gaseous TeF6, name: tellurium hexafluoride; binary-encounter-Bethe (BEB) theory on G0W0 levels//ωB97X-D3(BJ) (remark: not checked against measurements); total ionization cross section at an incident electron energy of 20 eV 0.808 Å²; total ionization cross section at an incident electron energy of 30 eV 3.82 Å²; total ionization cross section at an incident electron energy of 50 eV 7.33 Å²; total ionization cross section at an incident electron energy of 70 eV 8.93 Å²; total ionization cross section at an incident electron energy of 100 eV 9.75 Å²; total ionization cross section at an incident electron energy of 200 eV 9.13 Å²